monoclinic HfO2 (P21/c), La on Hf's site next to N on O's site, charge -1, spin 1/2, on the O site with 4 Hf at a mean 2.20 Å, about C1 symmetry, nucleus: O with 2 Hf at 1.97 to 2.05 Å and 1 La at 2.23 Å, 4.45 Å from the atom with the most spin / PBEsol on HSE06 geometries (remark: this charge is never the stable one) / isotropic ¹⁷O hyperfine coupling a -8.27 MHz / axial ¹⁷O hyperfine coupling b (A∥ = a + 2b) -5.57 MHz / quadrupole coupling eQVzz/h of ¹⁷O 1.12 MHz / net spin on the atom (in its Voronoi cell) 0.034 electrons
monoclinic zirconium oxide (P2$_1$/c), Ge on the Zr site adjacent to an O vacancy, charge +1, spin 1/2, on the O site with 3 Zr at a mean 2.09 Å, about C1 symmetry, nucleus: O with 3 Zr at 2.04 to 2.21 Å, 2.81 Å from the atom with the most spin / r2SCAN on HSE06 geometries (remark: this charge is never the stable one; in a test radical the isotropic part was over 25% off the all-electron value) / isotropic ¹⁷O hyperfine coupling a -35.5 MHz / axial ¹⁷O hyperfine coupling b (A∥ = a + 2b) -8.49 MHz